Computed values

## zircon (ZrSiO<sub>4</sub>), (110) facet, 7.0 Å thick layer
GGA-PBEsol results
electron affinity χ: 3.42 eV

## SrPtIn<sub>2</sub> intermetallic (No. 63), (001) facet, 12.0 Å thick layer
MACE-MPA-0 (machine-learned potential) results
γ<sub>surf</sub>: 0.74 J/m2

## VWS₂Se₂ (P3m1), P_S defect (next to 3 V), 25% P substitution
LDA results
electronic density of states near the Fermi level (within about 0.4 eV): 0.401 states/eV per atom

## TiGeN<sub>2</sub>O (No. 8)
GGA-PBEsol results
heat of formation: -1.20 eV/atom

## Th<sub>2</sub>Ag intermetallic, (101)-oriented film, approximately 9 Å thick, with Au on the outermost Ag sites
r²SCAN results
electronic density of states near the Fermi level (within about 0.2 eV): 1.208 states/eV per atom

## θ-Al2O3 (C2/m), (100) surface, 5.7 Å film
SevenNet-0 (machine-learned potential) results
γ<sub>surf</sub>: 0.55 J/m2
experiment: Al2O3 (phase not stated): mean surface energy 0.905 J/m² (polycrystal)

## ordered W<sub>0.5</sub>Mo<sub>0.5</sub>STe (No. 187), neutral antisite W on the Te sublattice, 24-atom host supercell
GGA-PBE results
remark: doubtful
net spin magnetic moment per cell: 0.225 Bohr magnetons
highest spin magnetic moment among all atomic sites: 0.052 Bohr magnetons

## In2AlP3 (I-4m2)
HSE06@PBE results
calculated band gap: 2.11 eV